First-principles data

When a surface Hf atom (bonded to 4 O and 2 F, and to F of the adsorbate; 1.5 Å below the adsorbate-free surface's top heavy atom) beside reacted NF3 (split into NO (with O from the slab, with no bond to the surface) and 3 × F (on Hf)) on fluorinated m-HfO2(001) with 7.6 bridging F/nm² (coverage 0.95 per nm²) is calculated with HSE06 ΔSCF on r2SCAN+rVV10 geometries (remark: its lab check passed, but had no case like this; one of several forms of this termination; the surface is metastable, as it has a lower form; other products may be lower; less sure for a transition metal in a compound), the Hf 4f7/2 BE shift from the substrate signal is 1.06 eV.